Simulation summary

| Crystal | Space group | Case | Functional | Result |
|---|---|---|---|---|
| Co2RhPd12 | No. 12 | - | r²SCAN | spin polarization near the Fermi level -39.68 %; maximum local spin moment 2.293 Bohr magnetons |
| ZrCoC(10-10) surface | No. 189 | 10.3 Å slab | SevenNet-0 (machine-learned potential) | specific surface energy 1.73 J/m² |